First-principles data

Cs₂HgClBr₃(1 0 0) surface in Immm, 5.4 Å slab by PBEsol → specific surface energy 0.11 J m-2
C49 hafnium digermanide(1 1 0) surface, 11.0 Å slab by MACE-MPA-0 (machine-learned potential) → specific surface energy 1.57 J m-2